When Mg on Hf's site next to a vacancy of O in HfO2 in Pca21 (charge -1, spin 1/2, on the O site with 3 Hf at a mean 2.10 Å, about C1 symmetry, nucleus: Hf with 6 O at 2.01 to 2.23 Å, 3.56 Å from the atom with the most spin) is calculated with DFT-HSE06 (remark: hardly checked against measurements for such a metal; the electron may be partly the host's own; the orbital term is left out, and may be large; the isotropic part lacks core polarization), the ¹⁷⁷Hf principal hyperfine coupling constant (smallest in magnitude) is 88.8 MHz, the intermediate-magnitude principal value of the ¹⁷⁷Hf hyperfine tensor is 91.8 MHz and the largest-magnitude principal value of the ¹⁷⁷Hf hyperfine tensor is 122 MHz.